Computed values

crystal & symmetry & functional & energy of mixing from Cu6SnWSe8 and Cu6SnWS8 in the F-43m structure [meV/atom] \\
\hline
Cu$_6$SSe$_7$SnW & R3m & HSE06 & 7.733 \\